Simulation summary

[DFT (r2SCAN)] Cu₂CdSnTe₂S₂ [#5], (1 0 0) surface: surface energy = 0.26 J m⁻²